compound  case  functional  remark  scandium-45 quadrupole coupling constant (QCC) [MHz]
gallium nitride  substitutional Sc on the Ga site paired with substitutional As on the N site (Sc_Ga–As_N), charge +2, spin 1, about Cs symmetry, nucleus: Sc with 4 N at 2.04 to 2.26 Å, 1 As at 2.52 Å and 3 Ga at 2.73 Å, part of the defect, 2.52 Å from the atom with the most spin  DD-PBE0 on HSE06 geometries  not checked against measurements  -17.4